Computed values

At the DFT-PBE level, HfCoNiSi2 (I-4m2, no. 119) shows a formation energy of -0.7 eV/atom.
At the DFT-PBE level, Al substituting for Si in Ge3Si3N8 (R3) (1 in 6) shows a length of lattice vector a of 9.503 angstrom, a unit-cell parameter c of 5.823 angstrom, a ⟨d_NN⟩ (dopant site, 4-fold coordination) of 1.890 angstrom and a volume change per atom of 1.548 %.
At the revPBE level, the (110) surface plane of Ti2HfCN2 (I4/mmm, no. 139) (8.9 Å film) shows a work function φ of 2.7 eV.
According to PW91, the (001) surface plane of anatase-type zirconia (I4_1/amd, no. 141) (13.5 Å film) has an electron affinity of 2.9 eV. Experiment gives ZrO2 (phase not stated) an electron affinity of 2.07 eV.
At the DFT-PBE level, the (0001) surface plane of Mn3Sn (P6_3/mmc, no. 194) (6.5 Å film) shows a magnetization M of 2.5 Bohr magnetons per atom.
According to PBEsol+D3(BJ), a Bi dopant on a Si site (BiSi) (site 2 of 2) in GeSi3O8 (P2/m, no. 10) (1 in 12) (remark: doubtful: it includes the strain energy of another functional's geometry) has a substitutional energy of 8.9 eV.
At the DFT-PBE level, a neutral vacant As site (VAs) (site 3 of 3) in In2PAs (Pmm2, no. 25) (24-atom cell, from the pure elements) shows a formation energy E_f of 2.3 eV.
According to WC, the (11-20) surface plane of Ga2AlP3 (P3m1, no. 156) (7.8 Å film) has an ionisation energy of 5.4 eV.
At the rev-vdW-DF2 level, a two-dimensional crystal of zinc chloride (R-3m, no. 166) (4 layers) shows an energy of cleavage of 0.2 J/m2.
According to RPBE, the (110) surface plane of zinc-blende aluminum nitride (9.3 Å film) has an ionisation energy of 5.6 eV. As measured, AlN (P63mc) has an ionisation energy of 9.5 eV (air-exposed epitaxial film, unchanged after sputter and anneal, synchrotron ARUPS).
According to DFT-HSE06, SnPbGe2Si20 (P1, no. 1) has a calculated energy band gap of 0.7 eV.
At the SevenNet-l3i5 (machine-learned potential) level, a Cl dopant on a F site (ClF) in α-calcium fluoride (1 in 16) shows a substitutional energy of 3.6 eV.
At the DFT-PBE level, the (100) surface plane of Ga2AlNAs2 (I-4m2, no. 119) (3.8 Å film) shows a mean distance to the closest neighbouring atom of 2.165 angstrom, a film thickness (nucleus to nucleus) of 3.634 angstrom and a shortest interatomic contact of 1.866 angstrom.
At the DFT-r2SCAN level, B2AsBi (P-4m2, no. 115) shows a calculated energy band gap of 0.5 eV.
At the DFT-PBEsol level, Mg2Zn3O5 (Imm2, no. 44) shows a calculated energy band gap of 1.3 eV. When Zn0.6Mg0.4O (alloy, wurtzite, P63mc) is measured, the optical gap is 4.35 eV (film, 298 K, direct-gap plot, excitonic edge, barrier layer, optical transmittance).
At the DFT (LDA) level, a B dopant on a C site (BC) (next to 4 Si) in GeSi2C2Sn (P3m1, no. 156) (1 in 8) (remark: doubtful: it includes the strain energy of another functional's geometry) shows a substitutional energy of -1.0 eV.
According to vdW-DF-cx, substitutional Co (CoAg) in face-centered cubic silver (1 in 27) (remark: doubtful) has an average DOS within approximately ±0.4 eV of the Fermi level of 0.405 states/eV per atom.
At the PBE+D3(BJ) level, a sheet of LiAuI4 (P21/c) (2 layers) shows an energy of cleavage of 0.3 J/m2.
According to PBE+D3, the (100) surface plane of α-cristobalite silica (P4_32_12, no. 96) (7.6 Å film) has an electron affinity of 2.0 eV. Measurements on SiO2 (phase not stated) find an electron affinity of 0.9 eV.
At the DFT-PBE level, PbCdS2O6 (Pm, no. 6) shows a calculated energy band gap of 2.6 eV.
At the DFT-r2SCAN level, Zr2HfTiGe4Si4 (C2) shows an average nearest-neighbor distance around Ti (CN = 10) of 2.809 angstrom and an average nearest-neighbor distance around Hf (CN = 10) of 2.859 angstrom.
At the rVV10 level, neutral Mo on the Se site (MoSe) (site 1 of 7) in W2Mo2Se7Te (Cm, no. 8) (24-atom cell) shows a total spin moment per cell of 2 μ_B and a maximum atom-resolved spin moment of 1.375 μ_B.
At the DFT-PBEsol level, the (101) surface of LaMn2Ge2 (I4/mmm) (3.8 Å film) shows a work function φ of 4.4 eV.
At the rev-vdW-DF2 level, a two-dimensional crystal of titanium oxybromide (Pmmn, no. 59) (1 layer) (remark: doubtful) shows an energy of cleavage of 0.2 J/m2.
According to DFT-r2SCAN, Pb4S2SeTe (R3m, no. 160) (remark: doubtful) has an effective mass of electrons of 0.16 m_0.
At the DFT-HSE06 level, neutral S on the W site (SW) in a sheet of tungsten disulfide (36-atom cell) shows a calculated widest DOS gap near the Fermi level E_F of 0.902 eV and a calculated energy gap between occupied and unoccupied states of 0.902 eV.
According to DFT-PBEsol, GaAl4As5 (Imm2, no. 44) has a length of lattice vector a of 4.023 angstrom, a unit cell dimension b of 20.10 angstrom and a unit-cell parameter c of 5.683 angstrom.
At the DFT-PBEsol level, the (001) surface of CsI3 (Pnma) (15.1 Å film) shows an ionisation energy of 6.0 eV.
At the DFT-PBEsol level, the (11-20) surface plane of YAlN2 (P3m1, no. 156) (6.9 Å film) shows an electron affinity of 2.1 eV.
At the optB86b-vdW level, Na2TaNbO6 (R3m) (remark: doubtful) shows an orientationally averaged effective hole mass (harmonic average) of 1.659 m_0.
According to vdW-DF, L12-ordered Fe3Pd has a magnetization M of 2.1 Bohr magnetons per atom.
According to DFT-PBEsol, a sheet of WReMoS6 has a formation energy of -0.7 eV/atom.